First-principles data

We ran optB88-vdW//rev-vdW-DF2 on the reaction Rh(C2H4)2(acac)(g) + 9 O2(g) → Rh(s) + 9 CO2(g) + 11/2 H2(g) + 2 H2O(g) (acac: acetylacetonate) (remark: this method missed its lab check, putting depositions too far uphill) and found that its electronic contribution to the reaction energy is -35.92 eV, its Gibbs free energy change at 200 °C for gaseous reactants and products each at 1 bar is -40.31 eV, its Gibbs free energy change at 300 °C for gaseous reactants and products each at 1 bar is -41.05 eV and its Gibbs free energy change at 400 °C for gaseous reactants and products each at 1 bar is -41.81 eV.
We ran r2SCAN+rVV10 on V,N-codoped t-Hf<sub>0.5</sub>Zr<sub>0.5</sub>O<sub>2</sub> (P42/nmc) with 12.5% V on the cation sublattice and 6.25% N on the anion sublattice (cell and ions relaxed to zero stress, single Hf<sub>14</sub>Zr<sub>14</sub>V<sub>4</sub>O<sub>60</sub>N<sub>4</sub> SQS cell) (remark: not checked against measurements; the tetragonal cell is distorted, and is tetragonal only on average) and found that its average high-frequency dielectric constant ε<sub>∞</sub> is 5.31.
When gaseous W(C6H6)(CO)3⁻ (doublet, anion of: (benzene)tricarbonyltungsten) is calculated with ωB97X-D3(BJ), the Hirshfeld partial charge on tungsten is 0.10 e, the Hirshfeld charge on the benzene ligand is -0.36 e, the least positive net Hirshfeld charge on one coordinated CO is -0.26 e, the max. signed Hirshfeld charge on one CO ligand is -0.22 e, the Hirshfeld spin population on the W atom is 0.05 and the Hirshfeld spin population on the benzene ligand is 0.86.
When an In atom (bonded to 6 O; to 5 O without the defect; 2.14 Å from the defect) at an O vacancy (charge +2; the missing O was bonded to 3 In and 1 Ga; nearest metals In at 2.1 Å, Ga at 2.3 Å, In at 2.5 Å, In at 3.0 Å and Ga at 3.3 Å) in amorphous InGaZnO<sub>4</sub> is calculated with r2SCAN meta-GGA (remark: such values missed their lab check, which had only other elements; a learned potential made the glass; includes a lasting rearrangement of the glass), the ¹¹⁵In NMR quadrupolar coupling parameter C_Q is -261 MHz and the EFG asymmetry parameter η is 0.46.
We ran r2SCAN-D4//ωB97X-D3(BJ) on the gas-phase dissociative electron attachment e⁻ + SnMe3Cl → SnMe3⁻ + Cl (remark: not checked against measurements) and found that its thermochemical onset at 0 K is 2.71 eV.
We ran harmonic transition-state theory on RPBE//rev-vdW-DF2 on HN(CH<sub>3</sub>)<sub>2</sub>* -> N(CH<sub>3</sub>)<sub>2</sub>* + H* on RhSi(011) with the MnP structure, Si-terminated, in the b < a < c setting and found that its log10 of the rate constant of the forward reaction in s⁻¹ at 200 °C is 5.4, its log10 of the rate constant of the forward reaction in s⁻¹ at 300 °C is 6.7, its log10 of the rate constant of the forward reaction in s⁻¹ at 400 °C is 7.6, its lg(k<sub>rev</sub>/s⁻¹) at 300 °C, site-normalised, unit coverages is 5.9 and its log10 of the reactive uptake coefficient per gas-surface collision at T = 300 °C is -4.0.
We ran r2SCAN ΔSCF on the nitrogen-silicon pair (N<sub>O</sub>–Si<sub>Al</sub>) in alpha-aluminum(III) oxide (space group R-3c, No. 167) (charge 0, atom: Si with 1 N at 1.72 Å and 5 O at 1.79 to 1.97 Å, part of the defect) (remark: such values missed their lab check; the frozen core may make Si's shifts 10 to 20% too large) and found that its Si 2p core-level shift with respect to Si_Al in the +1 charge state is -1.14 eV, its initial-state contribution to the Si 2p core-level shift relative to substitutional Si on the Al site in charge state +1 is -1.04 eV and its final-state contribution to the Si 2p core-level shift relative to Si on the Al site in charge state +1 is -0.10 eV.
We ran transition-state theory on r2SCAN+rVV10 on the reaction N-H* + SiHCl3 → N-SiHCl2* + HCl on a-Si<sub>3</sub>N<sub>4</sub> with 4.3 NH<sub>2</sub>/nm² and 4.3 NH/nm² (1.16 nm² periodic slab, gas held at 10 Pa) (remark: this method missed its lab check on sticking probabilities; includes a surface proton's move; its edge-sharing tetrahedra may be unusually reactive; one patch of a glass that a learned potential made; the adsorbed by-product has given its proton to another atom; the slab has a lower form) and found that its log10 of the net rate per site in s⁻¹ at 150 °C, ignoring competing reactions is 3.3, its log10 of the net rate per site in s⁻¹ at 250 °C, ignoring competing reactions is 2.5, its log10 of the net rate per site in s⁻¹ at 350 °C, ignoring competing reactions is 1.9 and its log10 of the net rate per site in s⁻¹ at 450 °C, ignoring competing reactions is 1.5.
We ran HSE06-D3(BJ) on r2SCAN+rVV10 geometries on one Kr atom on free-standing monolayer h-BN with a ten-atom hole (two fused rings) whose 8 rim atoms each carry one H (the relaxed defect's two sides differ, and one is called the upper) (remark: r2SCAN+rVV10 missed its lab check on the few such cases measured; partly strain, at r2SCAN+rVV10's lattice constant) and found that its permeation transition-state energy relative to the gas phase is 0.48 eV and its barrier to pass through the sheet from its physisorption well on the upper side is 0.60 eV.
We ran PBEsol on HSE06 geometries on an O vacancy with added 2 F (charge 0; 0.9 Å into the amorphous Al2O3 from the interface; nearest its centre are F at 0.8 Å, Al at 1.5 Å and F at 1.7 Å) in a stack of all-amorphous Al<sub>2</sub>O<sub>3</sub>-on-InGaZn<sub>4</sub>O<sub>7</sub> stack (remark: atoms' shifts narrowly missed their lab check; one small model of the interface) and found that its defect-induced ΔE<sub>B</sub>(O 1s) (initial state, one atom 3.0 Å from the defect center, lower of 2 distinct values there) is -0.19 eV, its initial-state ΔBE(O 1s) due to the defect (single atom, higher ΔBE of 2 site types 3.0 Å from defect center) is 0.20 eV, its initial-state In 3d binding energy shift due to the defect, for a single atom 3.1 Å from the defect centre is 0.22 eV, its initial-state O 1s binding energy shift due to the defect, for a single atom 3.3 Å from the defect centre is -0.01 eV, its defect-induced ΔE<sub>B</sub>(O 1s) (initial state, one atom 3.4 Å from the defect center, lower of 2 distinct values there) is 0.05 eV and its initial-state ΔBE(O 1s) due to the defect (single atom, higher ΔBE of 2 site types 3.4 Å from defect center) is 0.21 eV.
When a W atom (bonded to 6 F, and to O of the surface) of intact adsorbed WF6 on am-HfO<sub>2</sub> with a surface OH concentration of 6.7 per nm² (at a coverage of 0.84/nm²) is calculated with r2SCAN+rVV10 (remark: one small patch, and a learned potential made the glass; partly dissociated, with a bond stretched by over 18%; a bond of the surface opens), the shortest W-F bond distance is 1.85 angstrom, the largest bond length d(W–F) is 2.18 angstrom, the W–O bond length to the surface is 1.76 angstrom and the height above the topmost non-hydrogen atom of the adsorbate-free surface is 0.1 angstrom.
We ran harmonic transition-state theory on rev-vdW-DF2 on the dissociation step *Ti(HI)NI<sub>2</sub> → *TiNI<sub>2</sub> + *HI on the (100) facet of TiN terminated by both N and Ti (remark: this method missed its lab check on barriers) and found that its lg(k<sub>rev</sub>/s⁻¹) at 300 °C, site-normalised, unit coverages is 11.0.
When Ir2P (space group Fm-3m) ((111) top surface, current in that plane and perpendicular to [10-1], single crystal with fully diffuse surfaces) is calculated with r2SCAN + a Boltzmann size-effect model (remark: not checked against measurements; its bulk resistivity comes from a calculation that missed its lab check; the lattice has imaginary phonons at 295 K in one or more functionals), the line resistivity at 295 K (5 nm CD, aspect ratio 1) is 22.0 μΩ·cm, the line resistivity at 295 K (10 nm CD, aspect ratio 1) is 12.9 μΩ·cm and the line resistivity at 295 K (20 nm CD, aspect ratio 1) is 8.32 μΩ·cm.
When a free-standing (110) slab, 1.17 nm thick, of elemental tantalum (space group Im-3m, No. 229) (5 atomic planes, ordered array of 6.5 Cl adatoms per nm² on the upper surface, at 300 K, current flow in the [1-1-1] direction) is calculated with RPBE on rescaled r2SCAN geometries (remark: not checked against measurements), the ballistic conductance per unit width for a Fermi level shift of -0.2 eV is 17.5 G₀/nm, the ballistic conductance per unit width for a Fermi level shift of -0.1 eV is 16.5 G₀/nm, the ballistic conductance per unit width for a Fermi level shift of +0.1 eV is 15.6 G₀/nm and the ballistic conductance per unit width for a Fermi level shift of +0.2 eV is 14.8 G₀/nm.
When a two-atom system of uncharged Mo and Cs in free space (pair energy minus the sum of the isolated-atom energies, lowest state found) is calculated with scalar-relativistic ωB97M-V (remark: not checked against measurements), the two-body interaction energy at 0.35 Å separation is 8729.0 eV, the two-body interaction energy at 0.4 Å separation is 6014.2 eV, the two-body interaction energy at 0.45 Å separation is 4336.7 eV, the two-body interaction energy at 0.5 Å separation is 3225.1 eV, the two-body interaction energy at 0.6 Å separation is 1848.9 eV and the two-body interaction energy at 0.7 Å separation is 1074.1 eV.
When Si on Ce's site in ceria (CeO2) (space group Fm-3m) is calculated with HSE06 hybrid DFT, the most positive thermodynamically stable charge state is 4 e and the minimum stable charge q<sub>min</sub> is 0.00 e.